Computed values

We ran DFT-r2SCAN on H at an interstitial site in amorphous InGaZnO4 formed by cooling at 3 K/ps (168-atom sample no. 4) (remark: a learned potential made the glass; not checked against measurements; the RPA puts such levels lower in energy; the trap may ionise in a larger cell) and found that its thermodynamic (+1/-1) level measured downwards from the conduction band minimum, with the site optimized separately for each charge state is -0.95 eV.